{"compound": "Ti₃Ge", "space_group": "Pm3̄n, cubic", "method": "mBEEF", "reflectance at 589 nm [%]": 59.03, "refractive index at 589 nm": 2.418, "extinction coefficient at 589 nm": 3.453, "refractive index at 193 nm": 2.050, "extinction coefficient at 193 nm": 2.494}
{"compound": "YFeGa", "space_group": "P4/nmm, tetragonal", "method": "LDA", "reflectance at 589 nm [%]": 44.08, "refractive index at 589 nm": 2.705, "extinction coefficient at 589 nm": 2.371, "refractive index at 193 nm": 1.976, "extinction coefficient at 193 nm": 1.428}
{"compound": "CaFeAs₂O₆", "space_group": "R3, rhombohedral", "method": "HSE06", "reflectance at 589 nm [%]": 15.33, "refractive index at 589 nm": 2.245, "extinction coefficient at 589 nm": 0.277, "refractive index at 193 nm": 1.890, "extinction coefficient at 193 nm": 1.022}
{"compound": "CaZrPb2O6", "space_group": "F-43m", "method": "HSE06+BSE", "reflectance at 589 nm [%]": 16.92, "refractive index at 589 nm": 2.397}
{"compound": "Ta₄FeP", "space_group": "P4/mcc, tetragonal", "method": "r2SCAN", "reflectance at 589 nm [%]": 53.76, "refractive index at 193 nm": 2.010}
{"compound": "Cu₅Al₂", "space_group": "I4/mmm, tetragonal", "system": "under an applied pressure of 2.5 GPa", "method": "LAK", "reflectance at 589 nm [%]": 69.78, "refractive index at 589 nm": 1.137, "extinction coefficient at 589 nm": 3.238, "refractive index at 193 nm": 1.270, "extinction coefficient at 193 nm": 1.952}
{"compound": "CaMgGe", "space_group": "P6̄2m, hexagonal", "system": "+2.4% axial strain in the [0001] direction", "method": "r2SCAN", "reflectance at 589 nm [%]": 57.97, "refractive index at 589 nm": 4.704, "extinction coefficient at 589 nm": 3.497, "refractive index at 193 nm": 0.858, "extinction coefficient at 193 nm": 1.927}
{"compound": "B1 zinc sulfide", "system": "(001) in-plane biaxial strain of -0.8%", "method": "PBEsol", "reflectance at 589 nm [%]": 30.53, "refractive index at 589 nm": 3.470, "extinction coefficient at 589 nm": 0.008, "refractive index at 193 nm": 1.466, "extinction coefficient at 193 nm": 2.435, "experimental value": "unstrained ZnS (phase not stated): refractive index = 2.4 (approximate)"}
{"compound": "NbInF3", "space_group": "Pm-3m", "method": "PBEsol", "remark": "doubtful: a missing or small moment may come from starting with too little spin, or none", "reflectance at 589 nm [%]": 51.15, "refractive index at 589 nm": 0.554, "extinction coefficient at 589 nm": 1.456, "refractive index at 193 nm": 1.720, "extinction coefficient at 193 nm": 0.684}
{"compound": "Lu₂Pt₂O₇", "space_group": "Fd3̄m, cubic", "method": "HSE06+BSE", "reflectance at 589 nm [%]": 19.89, "refractive index at 589 nm": 2.610}
{"compound": "B2 NiTi", "system": "under an applied pressure of 16 GPa", "method": "r2SCAN-L", "reflectance at 589 nm [%]": 29.97, "refractive index at 589 nm": 2.772, "extinction coefficient at 589 nm": 1.266, "refractive index at 193 nm": 0.729, "extinction coefficient at 193 nm": 2.198}
{"compound": "Al₂B₆N₅P₃", "space_group": "P3m1, trigonal", "system": "+2% axial strain in the [11̄00] direction", "method": "PBEsol", "reflectance at 589 nm [%]": 23.85, "refractive index at 589 nm": 2.908, "extinction coefficient at 589 nm": 0.046, "refractive index at 193 nm": 3.062, "extinction coefficient at 193 nm": 1.598}
{"compound": "CrCo₂PdN", "space_group": "P4/mmm, tetragonal", "method": "r2SCAN", "reflectance at 589 nm [%]": 51.79, "refractive index at 589 nm": 3.072, "extinction coefficient at 589 nm": 2.985, "refractive index at 193 nm": 1.423, "extinction coefficient at 193 nm": 1.777}
{"compound": "Fe5CoAl2", "space_group": "Pbam", "system": "on the lattice of Fe5CoGa2", "method": "r2SCAN", "reflectance at 589 nm [%]": 64.59, "refractive index at 589 nm": 2.530, "extinction coefficient at 589 nm": 4.015, "refractive index at 193 nm": 1.590, "extinction coefficient at 193 nm": 1.891}
{"compound": "L21 MnCo₂Ge", "system": "under biaxial strain of +1.6% in the (001) plane, other dimensions fixed", "method": "r2SCAN", "reflectance at 589 nm [%]": 43.36, "refractive index at 589 nm": 4.333, "extinction coefficient at 589 nm": 1.470, "refractive index at 193 nm": 2.064, "extinction coefficient at 193 nm": 1.785}
{"compound": "Ni₂CuSn", "space_group": "Amm2, orthorhombic", "system": "in the unit cell of Ni₂AgSn", "method": "r2SCAN", "reflectance at 589 nm [%]": 48.95, "refractive index at 589 nm": 2.469, "extinction coefficient at 589 nm": 2.704, "refractive index at 193 nm": 1.378, "extinction coefficient at 193 nm": 2.205}
{"compound": "arsenic dioxide", "space_group": "Im3̄m, cubic", "method": "r2SCAN+D3(BJ)", "reflectance at 589 nm [%]": 54.66, "refractive index at 589 nm": 1.362, "extinction coefficient at 589 nm": 2.537, "refractive index at 193 nm": 2.190, "extinction coefficient at 193 nm": 0.714}
{"compound": "URh2Si2", "space_group": "P4/nmm", "method": "r2SCAN", "remark": "doubtful", "reflectance at 589 nm [%]": 51.28, "refractive index at 589 nm": 2.855, "extinction coefficient at 589 nm": 2.929, "refractive index at 193 nm": 2.026, "extinction coefficient at 193 nm": 1.799}
{"compound": "MgGa₂Te₄", "space_group": "I422, tetragonal", "method": "BEEF-vdW", "reflectance at 589 nm [%]": 42.58, "refractive index at 589 nm": 4.161, "extinction coefficient at 589 nm": 1.533, "refractive index at 193 nm": 1.205, "extinction coefficient at 193 nm": 2.198}
{"compound": "Cu₂SiSe₃", "space_group": "Cm, monoclinic", "method": "rSCAN", "reflectance at 589 nm [%]": 29.17, "refractive index at 589 nm": 3.273, "extinction coefficient at 589 nm": 0.475, "refractive index at 193 nm": 2.410, "extinction coefficient at 193 nm": 1.618}
{"compound": "Ga₃AlN₂Sb₂", "space_group": "Pm, monoclinic", "method": "r2SCAN", "reflectance at 589 nm [%]": 49.70, "refractive index at 589 nm": 2.194, "extinction coefficient at 589 nm": 2.691, "refractive index at 193 nm": 1.381, "extinction coefficient at 193 nm": 1.995}
{"compound": "W₄SO₇", "space_group": "R3, rhombohedral", "method": "r2SCAN", "reflectance at 589 nm [%]": 54.43, "refractive index at 589 nm": 1.929, "extinction coefficient at 589 nm": 2.890, "refractive index at 193 nm": 2.133, "extinction coefficient at 193 nm": 1.370}
{"compound": "CsCl-type PdIn", "method": "r2SCAN", "reflectance at 589 nm [%]": 44.34, "refractive index at 589 nm": 1.724, "extinction coefficient at 589 nm": 2.229, "refractive index at 193 nm": 1.691, "extinction coefficient at 193 nm": 2.206}
{"compound": "Mo₅V₃", "space_group": "Cmmm, orthorhombic", "method": "v2-sregTM", "reflectance at 589 nm [%]": 61.16, "refractive index at 589 nm": 3.734, "extinction coefficient at 589 nm": 4.006, "refractive index at 193 nm": 0.694, "extinction coefficient at 193 nm": 2.853}
{"compound": "Cs4Sr2Cl4IBr3", "space_group": "Amm2", "method": "rSCAN", "remark": "doubtful", "reflectance at 589 nm [%]": 6.636, "refractive index at 589 nm": 1.694, "extinction coefficient at 589 nm": 0.000, "extinction coefficient at 193 nm": 0.590}
{"compound": "In3Al3As5Sb", "space_group": "P3m1", "method": "PBEsol", "reflectance at 589 nm [%]": 41.27, "refractive index at 589 nm": 4.316, "extinction coefficient at 589 nm": 1.067, "refractive index at 193 nm": 0.966, "extinction coefficient at 193 nm": 2.362}
{"compound": "2H-WTe2", "space_group": "P63/mmc", "method": "r2SCAN+rVV10", "reflectance at 589 nm [%]": 42.33, "refractive index at 589 nm": 4.426, "extinction coefficient at 589 nm": 1.122, "refractive index at 193 nm": 1.389, "extinction coefficient at 193 nm": 2.109}
{"compound": "FeNiMn₂O₆", "space_group": "R3, rhombohedral", "system": "in the unit cell of FeNiTi₂O₆", "method": "PBEsol", "remark": "doubtful: the run may have ended in a false, metastable or unconverged electronic or spin state", "reflectance at 589 nm [%]": 39.77, "refractive index at 589 nm": 2.429, "extinction coefficient at 589 nm": 2.091, "refractive index at 193 nm": 1.464, "extinction coefficient at 193 nm": 1.516}
{"compound": "GeSnSTe", "space_group": "I4̄m2, tetragonal", "method": "PBEsol", "reflectance at 589 nm [%]": 71.83, "refractive index at 589 nm": 3.586, "extinction coefficient at 589 nm": 5.466, "refractive index at 193 nm": 1.394, "extinction coefficient at 193 nm": 1.840}
{"compound": "Ba₂CoZnO₂S₂", "space_group": "P3m1, trigonal", "system": "in the unit cell of Sr₂CoZnO₂S₂", "method": "PBEsol", "reflectance at 589 nm [%]": 16.62, "refractive index at 589 nm": 2.337, "extinction coefficient at 589 nm": 0.275, "refractive index at 193 nm": 2.276, "extinction coefficient at 193 nm": 1.107}
{"compound": "Ru₂AgCu₅", "space_group": "P3m1, trigonal", "system": "+1.5% axial strain in the [0001] direction", "method": "PBEsol", "reflectance at 589 nm [%]": 67.92, "refractive index at 589 nm": 2.470, "extinction coefficient at 589 nm": 4.330, "refractive index at 193 nm": 0.985, "extinction coefficient at 193 nm": 1.837}
{"compound": "ZrIrCuAl", "space_group": "F4̄3m, cubic", "method": "LDA", "reflectance at 589 nm [%]": 49.51, "refractive index at 589 nm": 4.091, "extinction coefficient at 589 nm": 2.548, "refractive index at 193 nm": 1.706, "extinction coefficient at 193 nm": 2.605}